Computed values

the gas-phase silylation Co(Me-amd)2 + Si2H6 → Co(Me-amd)(SiH3) + SiH3N(C(CH3)(NCH3))(CH3) (Me-amd: N,N'-dimethylacetamidinate) was studied in ωB97X-D3(BJ), where its r_Co–Si (new bond in product 1) equals 2.41 angstrom, its MBO of the newly formed Co–Si bond in product 1 equals 0.93, its charge on Co in the first product from Hirshfeld population analysis equals 0.36 e, its newly formed Si–N bond distance in product 2 equals 1.76 angstrom, its Mayer bond order (MBO) of the newly formed Si–N bond in the second product equals 1.14 and its partial atomic charge of silicon in the second product (Hirshfeld method) equals 0.32 e. Within DFT (r2SCAN), W at the Σ7 (321)[-111] symmetric tilt grain boundary in fcc Rh (substituting for Rh 1.9 Å from the boundary plane, one solute atom per 0.81 nm²) (remark: this method missed its lab check) is found to have a segregation energy relative to a substitutional site in bulk Rh (negative = favorable segregation) of 0.08 eV. the vapor-phase conversion of BBr3 and BCl3 into BBr2Cl and BBrCl2 by exchange of ligands was studied in transition-state theory with Eckart tunneling on PBE0-D3(BJ)//ωB97X-D3(BJ) (remark: not checked against measurements), where its log10 k at 100 °C (high-pressure limit, k in cm³ molecule⁻¹ s⁻¹) equals -22.2, its log10 k at 200 °C (high-pressure limit, k in cm³ molecule⁻¹ s⁻¹) equals -20.6, its log10 k at 300 °C (high-pressure limit, k in cm³ molecule⁻¹ s⁻¹) equals -19.5 and its log10 k at 400 °C (high-pressure limit, k in cm³ molecule⁻¹ s⁻¹) equals -18.7. the reaction Ru(acac)2(CO)2* + O* → Ru(CH3C(O)CHC(CH2)O)(acac)(CO)2* + OH* on Ru(10-15) (acac: acetylacetonate) was studied in rev-vdW-DF2 (remark: this method missed its lab check; a lower path, on which other bonds change too, may exist; the barrier may be far too high, as the path may not begin at the reactant's lowest pose), where its barrier height from the separately adsorbed reactants equals 1.61 eV. The reaction O-GaEt2* + H2O2 → O-GaEt(OEt)* + H2O (oxidant's insertion; following O-H* + GaEt3 → O-GaEt2* + C2H6; the grafted Ga is bonded to one O and one OH of the surface) on hydroxylated β-Ga2O3 substrate, (010) face, OH site density 5.8 nm^-2 (terminal) and 5.8 nm^-2 (bridging) (surface cell area 1.37 nm²) was studied in rev-vdW-DF2//r2SCAN+rVV10 (remark: not checked against measurements), where its E_ads before reaction (negative = bound) equals -0.98 eV, its reaction energy from separated reactants to separated products equals -4.09 eV, its ΔE_rxn from the separated reactants to the separated products, at the most favourable site found equals -4.17 eV, its reaction energy to the adsorbed product state, referenced to the separated reactants, before desorption equals -4.64 eV and its energy cost of desorbing the gaseous product from the surface equals 0.55 eV. A Zn atom (with a share of the trapped electrons; neighbours O at 1.97, 2.09 and 2.10 Å; nearest metal Zn at 2.43 Å; 1.48 Å from the defect) at an O vacancy with one H 2.6 Å away (charge -1; as H on metal; the missing O was bonded to 4 Zn; the metals nearest to the vacant site are Zn at 1.5 Å, Zn at 1.6 Å, Zn at 1.8 Å, Zn at 2.1 Å and Zn at 3.5 Å) in amorphous Ga-Zn-O with Ga:Zn = 1:2 was studied in DFT (r2SCAN) (remark: such values missed their lab check; a learned potential made the glass; metals trap two of the electrons, and in HSE06 such forms are almost never as stable as charge +1; the sign means little, as η is near 1), where its C_Q(⁶⁷Zn) equals -16.9 MHz and its asymmetry parameter η of the electric field gradient tensor equals 0.97. Vacancy-assisted vanadium migration in NbB2 (P6/mmm) (on the Nb sublattice, in a pair with one Nb vacancy) was studied in optB86b-vdW on r2SCAN geometries (remark: not checked against measurements; activation energies built on it missed their lab check), where its migration energy in the (001) plane equals 5.50 eV, its upper bound on the migration barrier for three-dimensional diffusion equals 8.22 eV and its energy of the highest solute–vacancy exchange transition state above the lowest-energy solute–vacancy pair equals 4.23 eV. Within hybrid DFT (HSE06), Fe on Ga's site with added H near the interface of SiO2 on the polar faces of GaN (at a depth of 3.2 Å in GaN, measured from interface 1 between its Ga face (0001) and SiO2) (remark: one site in one model; its depth differs with its charge; not checked against measurements) is found to have an energy change upon passivation, with atoms supplied by or released as H2 molecules and the Fermi energy at the center of the GaN bandgap (negative when exothermic) of -0.22 eV.